First-principles data

Chromium incorporated on the bismuth sublattice (Cr_{Bi}) (site 1 of 2) in triclinic bismuth orthotantalate (space group P-1) (1 in 4) was studied in GGA-PBEsol (remark: doubtful: differences from other cells or methods may come from unequal k-meshes, smearings or other settings), where its largest spin moment on one atom equals 2.495 μB.
Within rev-vdW-DF2, orthorhombic antimony arsenide (space group Imm2) (remark: doubtful) is found to have a density of states within about 0.4 eV of the Fermi level of 0.158 states/eV per atom.
Within optPBE-vdW, Sc substituting for Ni in L12 PtNi3 (space group Pm-3m) (1 in 24) (remark: doubtful: it includes the strain energy of another functional's geometry) is found to have a substitution energy of -2.04 eV.
tetragonal CsRbCaCl4(100) (space group I4mm) (5.3 Å film) was studied in GAM, where its ionization potential equals 6.34 eV.
Within TPSS, manganese incorporated on the chromium sublattice (Mn_{Cr}) in a sheet of chromic iodide (1 in 8) is found to have a work function of 5.55 eV.
Within HSE, a neutral missing oxygen atom (V_{O}) (next to 1 Se) in monoclinic CaH4SeO6 (space group C2/c) (24-atom cell) is found to have a mean outward shift of the defect site's first shell of neighbours of -0.223 Å and a largest shift of a host atom of 0.354 Å.
A neutral missing cesium atom (V_{Cs}) in monoclinic CsMgInAs2 (space group C2/m) (30-atom cell, from the pure elements) was studied in LDA (remark: doubtful: it includes the strain energy of another functional's geometry), where its formation energy equals 2.68 eV.
Within optPBE-vdW, hexagonal ZrAgAl(10-10) (space group P-62m) (5.9 Å film) is found to have a work function of 3.97 eV.
Within MACE-MPA-0 (machine-learned potential), a neutral missing gallium atom (V_{Ga}) (next to 5 Ga) in tetragonal BaPdGa6 (space group P4/mmm) (32-atom cell, from the pure elements) is found to have a formation energy of 1.21 eV.
Within HSE, rhombohedral SrNiAl2(11-20) (space group R3m) (8.4 Å film) (remark: doubtful) is found to have a density of states within about 0.2 eV of the Fermi level of 0.401 states/eV per atom.
cubic AuSnSb (space group P213) was studied in PET-OMat-S (machine-learned potential), where its bulk modulus equals 72 GPa.
Within GGA-PBEsol, nitrogen incorporated on the sulfur sublattice (N_{S}) (site 1 of 3) in orthorhombic Pb5CdS3Se3 (space group Pmm2) (1 in 6) is found to have a substitution energy of 3.36 eV.
Within PET-OMat-S (machine-learned potential), Al4Te3S3 (space group Cm) is found to have a bulk modulus of 27 GPa.
CdGa2SnAs4 (space group I-42m) was studied in r2SCANh, where its computed widest gap near the Fermi level equals 0.733 eV and its computed gap between filled and empty levels equals 0.733 eV.
Within HSE, a neutral Mn interstitial in BaMnS2O8 (space group R-3) (36-atom cell) is found to have a computed widest gap near the Fermi level of 3.635 eV and a largest spin moment on one atom of 4.481 μB.
Within r2SCAN+D3(BJ)-ATM, triclinic ZrS2I2 (space group P-1) is found to have a computed smallest direct gap of 1.577 eV.
Bismuth incorporated on the tellurium sublattice (Bi_{Te}) in trigonal MgZn3Se3Te (space group P3m1) (1 in 4) was studied in r²SCAN, where its substitution energy equals 1.98 eV.
The (010) surface of InGa2BAs4 (space group Cm) (9.8 Å film) was studied in mBEEF, where its ionization potential equals 5.27 eV.
tetragonal TiTa2Si2(100) (space group P4/mbm) (6.6 Å film) was studied in PET-OMat-S (machine-learned potential), where its surface energy equals 2.61 J/m².
A (110) film of ZrTaRu (about 11 Å thick, with Co for the outermost Ru) was studied in GGA-PBEsol, where its mean distance to the nearest neighbour equals 2.596 Å, its height between the outermost atoms equals 9.206 Å and its distance from a replaced site to the nearest atom of the rest of the film equals 2.426 Å.
Selenium incorporated on the oxygen sublattice (Se_{O}) in rhombohedral Sr4IrO6 (space group R-3c) (1 in 24) was studied in HSE (remark: doubtful: the cell isn't fully relaxed), where its computed widest gap near the Fermi level equals 1.627 eV, its computed gap between filled and empty levels equals 1.389 eV, its net spin moment of the cell equals 4 μB and its largest spin moment on one atom equals 0.591 μB.
The neutral manganese self-interstitial (Mn_{i}) in trigonal RaMnTeO6 (space group P312) (27-atom cell, from the pure elements) was studied in GGA-PBEsol, where its formation energy equals 2.37 eV.
The neutral sodium self-interstitial (Na_{i}) in cubic NaBaZrNbO6 (space group F-43m) (30-atom cell, from the pure elements) was studied in GGA-PBEsol, where its formation energy equals 1.04 eV.
Within r²SCAN, carbon incorporated on the tin sublattice (C_{Sn}) (site 4 of 6) in orthorhombic SiSn (space group Pmm2) (4.17% C) is found to have a computed gap between filled and empty levels of 0.000 eV.
Within r²SCAN, arsenic incorporated on the phosphorus sublattice (As_{P}) in tetragonal NaAg2PS4 (space group I-42m) (1 in 4) is found to have a substitution energy of 0.98 eV.
Germanium incorporated on the indium sublattice (Ge_{In}) in tetragonal Ca2IrInN (space group P4/mmm) (1 in 6) was studied in rev-vdW-DF2, where its density of states within about 0.4 eV of the Fermi level equals 0.480 states/eV per atom.
Within GGA-PBEsol, rhombohedral Ba2RhNi(11-20) (space group R3m) (6.4 Å film) (remark: doubtful) is found to have a net magnetic moment of 0.03 μB per atom.
triclinic Co5RhNi5 (space group P1) was studied in MACE-MPA-0 (machine-learned potential), where its transverse speed of sound in a polycrystal equals 3.439 km/s and its elastic Debye temperature equals 507.9 K.
Within GGA-PBEsol, a neutral selenium antisite on the tin site (Se_{Sn}) in a sheet of Pd5SnSe2 (32-atom cell, from the pure elements) is found to have a formation energy of 2.49 eV.
In2Ga2Te3S3 (space group Cm) was studied in BEEF-vdW (remark: doubtful), where its extinction coefficient at 193 nm equals 2.083.
Within vdW-DF-cx, aluminum incorporated on the germanium sublattice (Al_{Ge}) (site 5 of 5) in rhombohedral Ge13Si (space group R3) (1 in 52) (remark: doubtful: it includes the strain energy of another functional's geometry) is found to have a substitution energy of 0.23 eV.
Within r2SCAN+D3(BJ), ZrP2O6F2 (space group P-3m1) (remark: doubtful) is found to have a hole mass (harmonic mean over directions) of 2.202 m_e.